Computed values

half-Heusler LiMgAs by the RPA on formation and cohesion (on r2SCAN's orbitals) => cohesive energy by the RPA 2.77 eV per atom
Sc3Ge2N4 (P-3m1) by r²SCAN => density 4.68 g/cm³, energy above competing phases 269 meV/atom, cohesive energy 5.55 eV/atom, states at Fermi level 0.21 per eV per atom
Na2LaSb4O12Br (R-3) by r2SCAN+rVV10 => density 4.91 g/cm³, cohesive energy 4.62 eV/atom
Sr8ON4 (F-43m) by r2SCAN+rVV10 => density 3.97 g/cm³, energy above competing phases 62 meV/atom, cohesive energy 3.91 eV/atom
Hf2(CN2)N2 (P-3m1) by r2SCAN+rVV10 => density 8.28 g/cm³, energy above competing phases -34 meV/atom, cohesive energy 7.12 eV/atom
Li4BaSrCaSi2N6 (C2) by HSE => calculated least direct gap 3.18 eV, calculated band gap with spin-orbit coupling 3.10 eV
NiRhBi4 (Cm) by r2SCAN+rVV10 => bulk modulus 52 GPa
Ba3Tb6O11(O2) (P21/m), spin polarization neglected by r²SCAN => density 7.50 g/cm³